DFT results

With RPA+rSE@PBEsol//r²SCAN+rVV10, we obtain for HF adsorbed on bare α-quartz SiO2(0001), closed by siloxane bridges (coverage 0.70 per nm², intact) (remark: not checked against measurements) an adsorption energy (negative if bound) of -0.22 eV.